SiO2/Si(001) (model 2), Si atom (bonded to 1 O at 1.68 Å and 3 Si at 2.34 to 2.40 Å; 2.0 Å from the defect's centre; 2.7 Å into the Si from the interface) at a regular Si-Si bond with added Cl (charge +1; 1.5 Å into the Si from the interface) in a stack; r²SCAN ΔSCF on HSE06 geometries (remark: atoms' shifts narrowly missed their lab check; one small model of the interface; the named bond stays whole, and another breaks; the frozen core made Si's shifts 12% too large in test molecules); Si 2p core-level shift relative to the same atom in the defect-free structure 0.52 eV